Computed values

rutile MgF2, (001)-oriented surface, 4.6 Å slab; rVV10; conduction band minimum below the vacuum level 2.29 eV